DFT results

PBEsol gives hexagonal LaSeTeTl (space group No. 187) an electron effective mass of 0.94 m_e.